{"compound": "amorphous In2O3", "system": "O atom (bonded to 4 In at 2.07 to 2.60 Å), defect-free, quenched sample 5", "method": "LAK on r²SCAN geometries", "remark": "such values missed their lab check; a learned potential made the glass", "¹⁷O quadrupolar coupling constant C_Q [MHz]": -2.26}